Within HSE06 hybrid DFT, the cadmium tin selenide CdSnSe2 (#123) (remark: doubtful: it includes the strain energy of another functional's geometry) is found to have an alloy formation enthalpy from the Fm-3m parent compounds CdSe and SnSe of 17.24 meV/atom.